Computed values

1. an O vacancy near the interface of amorphous Al2O3 on amorphous InGaZnO4, 3.1 Å into the amorphous Al2O3 from interface 2, at a site bonded to 3 Al: TASK (remark: one site in one model; one charge is only metastable; not converged with the cell's size; a lower structure may be missing; the same calculation in HSE06 missed its lab check) +2/+1 trap level above the valence band edge of amorphous InGaZnO4 3.51 eV, +2/0 trap level above the valence band edge of amorphous InGaZnO4 3.28 eV
2. otherwise H-covered Ge(110), gain peak (mostly the Si-H stretch of SiH2 bonded to Ge and Si) in the infrared difference spectrum (after less before, reacting groups only, field normal to the surface, 20 cm-1 line width) of the step Si2H6(g) → Si2H5* + H* (at two bonded surface atoms (bare Ge and bare Ge)), 1.4 nm² cell: r²SCAN+rVV10 (remark: not checked against measurements; this method's intensities are noisy on Si and Ge, and weak ones by twofold or more; the product may have lower forms) IR intensity gained per cell (single-line equivalent at equal height) 7.4 km/mol
3. amorphous 1:1:2 indium-gallium-zinc oxide, O atom (neighbours Ga at 1.83 Å (which has 4 O), Zn at 1.91 Å (4 O), Zn at 1.94 Å (4 O), Zn at 2.50 Å (5 O)), defect-free cell from quench 1, reconstructed into a lower-energy geometry, 1 eV spectral smearing, energy scale anchored to the experimental peak of ZnO: r²SCAN with half a core hole (remark: such values missed their lab check; a learned potential made the glass) oxygen K-edge XAS onset (0.25 Mb cross-section threshold) 532.57 eV, centre of gravity of the oxygen K-edge X-ray absorption spectrum over 528–548 eV 538.97 eV, O K-edge NEXAFS peak position (1st of 3) 537.7 eV, energy position of oxygen K-edge XANES peak 2 of 3 543.8 eV, energy of the 3rd of 3 absorption maxima at the oxygen K edge 546.8 eV
4. TaN (Fm-3m), in tension along [110], other stresses relaxed: r2SCAN (remark: in r2SCAN the structure is unstable, or nearly so, even before it's strained) volume change at 7.5% tensile strain 1.1 %
5. amorphous In-Ga-Zn oxide (In:Ga:Zn = 1:1:4), O atom (neighbours Ga at 1.81 Å (which has 3 O), Zn at 1.99 Å (4 O), In at 2.11 Å (6 O); 2.96 Å from the defect) at an O vacancy (charge +1; the missing O was bonded to 1 Ga and 2 Zn; nearest metals Zn at 1.8 Å, Ga at 1.9 Å, Zn at 2.3 Å, Zn at 3.5 Å and Zn at 3.6 Å): LAK on r²SCAN geometries (remark: a learned potential made the glass; this form is never the stable one in HSE06) Ns↑ − Ns↓ in the atom's PAW sphere 0.007 electrons, l = 1 projected spin population in the atom's PAW augmentation sphere 0.091 electrons
6. unimolecular gas-phase decomposition of PtO(OH) to PtO + OH: r²SCAN-D4//ωB97X-D3(BJ) (remark: not checked against measurements) dissociation energy at 0 K 3.53 eV
7. an isolated pair of neutral Ca and Rb atoms, lowest electronic state found, relative to the separate atoms: scalar-relativistic LDA (remark: not checked against measurements) V(r = 0.25 Å) 8022.7 eV, V(r = 0.3 Å) 5251.6 eV, V(r = 0.35 Å) 3649.4 eV, V(r = 0.4 Å) 2584.3 eV, V(r = 0.45 Å) 1824.5 eV, V(r = 0.5 Å) 1326.9 eV
8. gaseous GaH2I, name: dihydridoiodogallium: ωB97M-V//ωB97X-D3(BJ) VIE 9.54 eV
9. NiAl(110) (clean surface), Cl atom (bonded to Si; one of 2 alike) of intact adsorbed SiCl2, areal coverage of 1.08 per square nanometer: RPBE ΔSCF on r²SCAN+rVV10 geometries (remark: not checked against measurements) ΔBE(Cl 2p3/2) vs. Cl bonded to Si in SiCl2(g) (adsorbate-free surface work function Φ added) -2.52 eV
10. Si0.5Ge0.5(100)-2×1 capped with one H per dimer atom, etch step (*Ge)2GeF2 + HF(g) → (*Ge)GeF3 + *GeH (HF breaking the Ge-Ge back bond; once the site has reacted with 1 HF), 1.22 nm^2 surface supercell: ωB97M-V//r²SCAN+rVV10 (remark: r2SCAN+rVV10 missed its lab check on barriers; one random arrangement of the alloy) reaction barrier with respect to the adsorbed reactant 2.13 eV, TS energy relative to separated reactants 1.69 eV, activation energy of the reverse reaction 1.82 eV
11. gaseous GaMe2(dmae)⁺, doublet, cation of: (2-dimethylaminoethoxo)dimethylgallium: ωB97X-D3(BJ) min. Ga-C distance (centre to ligand) 1.938 Å, largest Ga–C separation between centre and ligand 2.310 Å, gallium–oxygen distance 1.787 Å, gallium–nitrogen distance 2.040 Å, C-Ga-C bond angle 101 degrees, smallest C–Ga–N bond angle 105 degrees
12. gaseous AlBr2⁻, anion of: aluminium dibromide: ωB97M-V//ωB97X-D3(BJ) spin degeneracy of the electronic ground state 1
13. *MoBr4 + *SiCl3 → *MoBr3 + *SiBrCl3 on Si-terminated Mo3Si(110): r²SCAN+rVV10//rev-vdW-DF2 (remark: the same calculation in rev-vdW-DF2 missed its lab check) Ea relative to separately adsorbed reactants 0.84 eV
14. a-InGaO (In:Ga = 2:1), In atom (bonded to 6 O; 2.78 Å from the defect) at interstitial H (charge -1; as a hydroxyl; nearest metals In at 2.4 Å, In at 2.6 Å, In at 2.7 Å, In at 2.8 Å and Ga at 3.1 Å): HSE06 on r²SCAN geometries (remark: such values missed their lab check, which had only other elements; a learned potential made the glass; metals trap two of the electrons, and in HSE06 such forms are almost never as stable as charge +1) ¹¹⁵In nuclear quadrupole coupling constant (C_Q) 241 MHz
15. amorphous Al2O3 surface with an OH density of 7.2 nm⁻², reaction C3H7O* + H2 → iPrOH + H* at a full inhibitor layer of isopropanol (bound by iPrOH + OH* → C3H7O* + H2O; 3.6 per nm²), simulation cell cross-section 1.11 nm²: r²SCAN+rVV10 (remark: one patch of a glass that a learned potential made; the slab has a lower form) zero-point energy difference between the transition state and the separated reactants 0.14 eV
16. post-reaction complex of the ligand exchange Si(CH3)4 + AlH3 → SiH(CH3)3 + AlH2(CH3) in the gas phase, singlet state: ωB97X-D3(BJ) Al-C bond distance (bond that forms during the reaction) 1.96 Å, bond order (Mayer) of the Al–C bond formed on going from reactants to products 1.06